Simulation summary

one adsorbed manganese atom at a step with a triangular microfacet (B type) on the (111) surface of aluminum was studied in DFT (PBEsol) (remark: the same calculation in r2SCAN+rVV10 missed its lab check on barriers; the adatom is metastable, as it's lower once it enters or rearranges the surface; it may sink or react before it hops), where its activation energy for adatom hopping on the upper terrace equals 0.104 eV and its hopping activation energy along the base of the step equals 0.401 eV.

Within r2SCAN ΔSCF on HSE06 geometries, an O atom (bonded to 3 Al at 1.79 to 1.85 Å; 2.6 Å from the defect's centre; 1.1 Å into the amorphous Al2O3 from the interface at the N face (000-1) of GaN) at an N vacancy (charge +1; 0.9 Å into the GaN from the interface at the N face (000-1) of GaN) in a stack of Al2O3 on GaN(0001) (remark: atoms' shifts narrowly missed their lab check; one small model of the interface; the glass has partly ordered) is found to have an oxygen 1s binding energy minus its average over the interior of the amorphous Al₂O₃ lacking the defect of 1.07 eV.

Reacted NH3 (turned into NH4 (with H from the slab, with no bond to the surface)) on zinc-blende ZnS(110), with one H2S for each top Zn, a third of them split into SH and H (coverage 0.82 per nm²) was studied in r2SCAN on r2SCAN+rVV10 geometries (remark: the surface is metastable, as it has a lower form; other products may be lower), where its vacuum level with the adsorbate relative to that of the adsorbate-free surface equals -0.94 eV.

gaseous SnMe3(OSiMe3) (name: trimethyl(trimethylsiloxo)tin) was studied in binary-encounter-Bethe (BEB) theory on G0W0 levels//ωB97X-D3(BJ) (remark: not checked against measurements), where its Maxwellian electron-impact ionization rate coefficient at Te = 2 eV equals 6.1e-16 m³/s, its Maxwellian electron-impact ionization rate coefficient at Te = 3 eV equals 5.4e-15 m³/s, its Maxwellian electron-impact ionization rate coefficient at Te = 5 eV equals 3.7e-14 m³/s and its Maxwellian electron-impact ionization rate coefficient at Te = 10 eV equals 2e-13 m³/s.

Within rev-vdW-DF2//r2SCAN+rVV10, the reaction O(surface) + F2(g) → 2 F(surface) + 1/2 O2(g) on fluorinated anatase TiO₂(101) (F_term = 5.2 nm⁻², F_br = 5.2 nm⁻²) after exchanging 5.2 O nm⁻² for 2 F each (surface area of 1.16 nm² per cell) (remark: not checked against measurements; a rebuilt layer, which a real surface needn't reach) is found to have a mean ΔE_rxn from zero up to this coverage of -3.79 eV.

Within PBEsol on HSE06 geometries, a complex of hafnium-site scandium and hafnium-site zirconium in HfO₂ (space group Pca2₁) (charge 0, spin 1/2, about C1 symmetry, nucleus: Sc with 7 O at 2.11 to 2.30 Å, part of the defect, 2.16 Å from the atom with the most spin) (remark: the electron may be partly the host's own) is found to have an integrated spin magnetization in the atom's Voronoi volume of -0.010 electrons.

H_i near the SiO₂/4H-SiC(0001) and (000-1) interfaces (structure model 3) (2.3 Å into the 4H-SiC from interface 2, the C face, (000-1), of 4H-SiC against SiO2, bonded to 1 C at charge +1, bonded to 3 Si at charge -1) was studied in HSE06 hybrid DFT (remark: one site in one model; this method missed its lab check), where its isotropic HFCC (29Si) of the atom with the largest spin population, charge state 0 equals -443.1 MHz.

a single Pb adatom on Si(100)-(2×1), with one Cl on each dimer atom was studied in HSE06//r2SCAN+rVV10 (remark: the same calculation in r2SCAN+rVV10 missed its lab check on barriers; the adatom is metastable, as it's lower once it enters or rearranges the surface; may depend on the cell and k-mesh), where its hopping barrier along the easiest diffusion direction equals 0.703 eV.

Within PBEsol ΔSCF on r2SCAN+rVV10 geometries, a C atom (in a molecule with no bond to the surface; bonded to 3 H and C) of intact adsorbed RuCpEt(CO)2 on silanol-terminated SiO₂ (α-cristobalite, (101) face) with 4.9 single ≡Si–OH sites per nm² (θ = 0.61 nm⁻²) (remark: not checked against measurements) is found to have a core-level C 1s binding-energy shift (relative to C bonded to 3 H and C in gaseous RuCpEt(CO)2) of 0.19 eV.

An O atom (bonded to 1 In and 2 Zn; 3.78 Å from the defect) at interstitial H (charge +1; as a hydroxyl; nearest metals Zn at 2.3 Å, In at 2.6 Å, In at 2.7 Å, In at 2.7 Å and In at 2.8 Å) in amorphous In-Zn oxide (In:Zn = 2:1) was studied in LAK on r2SCAN geometries (remark: such values missed their lab check; a learned potential made the glass; the structure isn't a minimum in HSE06), where its ¹⁷O quadrupole coupling constant (C_Q) equals 4.23 MHz.

the elementary step cyclo[CCHCH₂CHCHCHCHCH]* + O* -> cyclo[CCCH₂CHCHCHCHCH]* + OH* on the Rh(100) surface was studied in optB88-vdW//rev-vdW-DF2 (remark: not checked against measurements), where its ΔEr (each adsorbed species calculated separately) equals -0.15 eV.

Within ωB97M-V/SMD//B3LYP-D4, the aqueous cleavage of the Si-O bond of Si(CH3)(OH)2-OSiH3 (a cluster model of a low-k organosilicate) by acid hydrolysis with H3O⁺ (2 further explicit waters, etchant at 1 mol/L, associative path) (remark: this method missed its lab check; probably too high, as the hydronium must stay beside the bond) is found to have a relative electronic energy of the pre-reactive complex (separated reactants set to zero) of -35.4 kJ mol⁻¹, an E_elec rel. to isolated reactants (TS1, Si-O formation/H transfer) of 22.9 kJ mol⁻¹, a ΔEel(separated reactants → intermediate adduct) of 18.4 kJ mol⁻¹, an electronic energy of the second transition state (Si–O bond breaking with hydrogen transfer) with respect to the isolated reactants of 28.0 kJ mol⁻¹ and an electronic energy ΔE of the product complex referenced to the free reactants of -15.1 kJ mol⁻¹.

A complex of germanium at a substitutional site and interstitial carbon in C (space group Fd3̄m) (charge -1, Cs symmetry, local vibrational mode: the 3rd highest of 5 found about its light atoms, mostly of atoms other than the defect's C) was studied in r2SCAN meta-GGA (remark: the defect has a further local mode, which wasn't calculated), where its squared amplitude of the mode's normalized mass-weighted eigenvector on one C atom 1.40 Å from the defect's C equals 0.33, its mode kinetic energy fraction on the top contributor of 4 nearby C atoms equals 0.25, its modal KE fraction (nearby C, 2nd highest value of 4) equals 0.12, its squared amplitude of the mode's normalized mass-weighted eigenvector on one C atom 1.32 Å from the defect's C equals 0.09, its fraction of the mode's kinetic energy on a nearby C atom (3rd largest contribution among 4 such atoms) equals 0.08 and its modal KE fraction (nearby C, 4th highest value of 4) equals 0.03.

Within optB88-vdW//rev-vdW-DF2, the reaction 2 Co(iPr-amd)2(g) + 1/2 Si2Cl6(g) → Co2Si(s) + 7/2 CH3CH(CH3)NC(CH3)NC(CH3)CH3(g) + CH3CHCH2(g) + 1/2 CH3CN(g) + 3 HCl(g) + 1/2 NH3(g) (iPr-amd: N,N'-diisopropylacetamidinate) (remark: this method missed its lab check, putting depositions too far uphill) is found to have an E_elec(products) − E_elec(reactants) of 3.05 eV, a reaction Gibbs energy at 200 °C with all gaseous species at partial pressures of 1 bar of -2.53 eV, a reaction Gibbs energy at 300 °C with all gaseous species at partial pressures of 1 bar of -3.55 eV and a reaction Gibbs energy at 400 °C with all gaseous species at partial pressures of 1 bar of -4.57 eV.

the gas-phase reaction BBr₃ + HN(CH₃)₂ → BBr₂N(CH₃)₂ + HBr was studied in CCSD(T)//ωB97X-D3(BJ), where its molar reaction enthalpy ΔrH at T = 298 K equals -83.7 kJ mol⁻¹.

Within r2SCAN with HSE06 band edges, titanium-site phosphorus in rhombohedral BaTiO₃ (at the chemical-potential limit giving the lowest formation energy, Δμ(P) = -0.31 eV, Δμ(Ti) = -2.33 eV (elemental references)) (remark: not checked against measurements) is found to have a ΔEf(q = +1) with the Fermi energy at the VBM of -1.02 eV and a formation energy for EF in the middle of the band gap of 0.96 eV.